DFT results

[r2SCAN on r2SCAN+rVV10 geometries] Ru(0001) surface with a monolayer of hydrogen adsorbed at fcc hollow sites, surface Ru atom (bonded to H and 9 Ru, and to O of the adsorbate; level with the adsorbate-free surface's top heavy atom; one of 3 alike) beside adsorbed atomic O, coverage = 0.99/nm2 (remark: at best metastable, as a reacted form is lower; a bond of the surface opens): Q_Bader of Ru (ground state) = 0.34 e, Bader charge of Ru with the core hole (hole charge included) = 0.01 e